DFT results

Pt2Ti2GeSi (R3m, #160); HSE06; lowest q = 0 optical phonon frequency ν_opt (minus sign if imaginary) 62.48 cm-1